| Formula | Symmetry | System | Method | Result |
|---|---|---|---|---|
| (110)-oriented Ac2GaAlO6 surface | P4/mmm, no. 123 | - | r²SCAN | ionization energy 6.30 eV |
| ReIrSi2 | P21 | (100) surface | r²SCAN | E_surf 1.89 J m⁻² |
| CoFe3N4 | P-43m, no. 215 | - | r²SCAN | bulk modulus B 158 GPa |
| RbCrTe2 | R-3m, no. 166 | - | HSE | calculated direct band gap 1.38 eV; calculated energy gap including spin-orbit interaction 0.49 eV |
| CrSn4O11 | P-1 | - | HSE | calculated direct band gap 3.20 eV |
| TaCoGe | Pnma, no. 62 | - | r²SCAN | E_form -0.36 eV per atom |
| YSnI5 | C2/m, no. 12 | - | HSE | calculated bandgap energy 3.33 eV |
| MgZnAl4As4Te2 | Pmn21, no. 31 | - | HSE | calculated bandgap energy 2.32 eV |